DFT results

tetragonal LiSc2Mg5 [I4/mmm] | DFT-r2SCAN | unscreened Drude plasma frequency ħω_p 4.90 eV | lowest principal unscreened plasma frequency 4.59 eV | energy of the lowest plasmon mode 11.45 eV | LSPR quality factor −ε′/ε″ (λ = 633 nm) 0.35 | solar absorptance of an opaque sample 36 % | visible light transmittance of a 10 nm film 26 %
orthorhombic Ti4NbIr3 [Pmmm] | DFT-r2SCAN | formation energy per atom -0.78 eV/atom
cubic KRaGdWO6 [F-43m], Gd-155 Mossbauer data | DFT-r2SCAN | isomer shift δ at the Gd site referred to a source embedded in SmPd3 0.48 mm/s | Gd Mössbauer quadrupole coupling constant e²qQ 0.00 mm/s
Y11Rh4Ga9 [Cmmm] | DFT-r2SCAN | volume per atom 21.7 Å³/atom
cubic Ca6Bi2ON [Fm-3m] | DFT-r2SCAN | shear elastic modulus 40.9 GPa | Young's modulus of elasticity 98.9 GPa | Poisson ratio 0.21 | density ρ 4.98 g cm⁻³ | hydrostatic bulk modulus 56.7 GPa | universal anisotropy index A^U 0.27
tetragonal HfRu5Ga4 [P4/mmm] | DFT-r2SCAN | mean Bader atomic volume of hafnium 11.9 Å³ | mean Bader atomic volume of ruthenium 17.0 Å³ | mean Bader atomic volume of gallium 11.3 Å³
monoclinic NbWSeS3 [Pm] | r²SCAN+rVV10 | mean Bader atomic volume of niobium 12.3 Å³ | mean Bader atomic volume of tungsten 13.7 Å³ | mean Bader atomic volume of selenium 24.0 Å³ | mean Bader atomic volume of sulfur 22.2 Å³
tetragonal Fr3PtH5 [P4/mbm] | r²SCAN+rVV10 | conduction-band density-of-states effective mass 1.3 m₀ | CB effective density of states at room temperature 3.8e+19 cm⁻³ | energy distance from the lowest conduction band to the next 0.00 eV | valence-band hole effective mass 0.61 m₀ | DOS effective mass m*_DOS (holes) 0.59 m₀ | Nv at room temperature 1.1e+19 cm⁻³
rhombohedral Na3In3OsO8 [R-3m] | DFT-r2SCAN | Nv at room temperature 4.9e+20 cm⁻³ | E(VB) − E(VB−1) in the spin channel of the valence-band maximum 2.72 eV | depth of the opposite-spin valence-band top below the VBM 0.59 eV
tetragonal Cr2CoB2 [P4/mbm] | DFT-r2SCAN | chromium 3d density of states at the Fermi energy per eV per chromium atom 0.84 | cobalt 3d density of states at the Fermi energy per eV per cobalt atom 0.43 | boron 2p density of states at the Fermi energy per eV per boron atom 0.089
HfTi2SnC [P4/mmm] | DFT-r2SCAN (remark: metallic, and in good metals electrons carry most of the heat) | B/G 2.11 | longitudinal sound velocity 5.45 km s⁻¹ | speed of sound (transverse waves) 2.94 km s⁻¹ | average sound velocity 3.28 km s⁻¹ | Debye temp. 385 K | glass limit of κ_lat 0.98 W/m-K
SrNi4P3 [P4/mmm] | DFT-r2SCAN | volume per atom 15.0 Å³/atom